{"formula": "SiO2(101) (α-cristobalite, 4.9 single silanols/nm²)", "case": "band of the Si-O stretch of OH bonded to Si (mixed with the motion of the slab's own bonds; 5 modes per cell) at the reacting site after the step O-SiMe3* + Al2Me6 → O-Al2Me5* + SiMe4 (earlier: SiMe3(NMe2) binds at O-H and loses NMe2 as HNMe2), computational cell 1.6 nm² in area", "xc": "r2SCAN+rVV10", "remark": "such values missed their lab check in r2SCAN+rVV10; the product may have lower forms", "intensity-weighted mean harmonic frequency [cm^-1]": 968, "harmonic wavenumber after deuteration (H → D) [cm^-1]": 945}
{"formula": "H/Si(100)-(2×1) at 1 ML coverage (one H on each dimerized Si)", "case": "gain peak (mostly the Si-H stretch of SiH bonded to three Si) in the infrared difference spectrum (after less before, reacting groups only, field normal to the surface, 20 cm-1 line width) of the step Si-H* + MoOCl4 → Si-MoOCl3* + HCl, computational cell 1.2 nm² in area", "xc": "r2SCAN+rVV10", "remark": "the product may have lower forms", "ν̃_harm [cm^-1]": 2190}
{"formula": "amorphous Si3N4 with 4.3 NH2 and 4.3 NH per nm²", "case": "band of the antisymmetric N-H stretch of NH2 bonded to Si (the higher in wavenumber of 2 such; one mode per cell) at the reacting site before the step N-H* + Hf(NMe2)4 → N-Hf(NMe2)3* + HNMe2, 1.2 nm² cell", "xc": "rev-vdW-DF2", "remark": "such values missed their lab check in r2SCAN+rVV10; one small patch, and a learned potential made the glass", "ν̃_harm [cm^-1]": 3500}
{"formula": "hydroxylated (-111) surface of monoclinic HfO2 with 2.3 terminal OH/nm² and 2.3 bridging OH/nm²", "case": "band of the C-C stretch of CH3 bonded to C (mixed with the rock of CH3 bonded to C; bend of CH bonded to two C and Ru; the lower in wavenumber of 2 such; one mode per cell) at the reacting site after the step O-H* + Ru(EtCp)(dmpd) → O-Ru(EtCp)* + Hdmpd (dmpd = 2,4-dimethylpentadienyl), computational cell 1.3 nm² in area", "xc": "rev-vdW-DF2", "remark": "such values missed their lab check in r2SCAN+rVV10; the product may have lower forms", "ν̃_harm [cm^-1]": 966}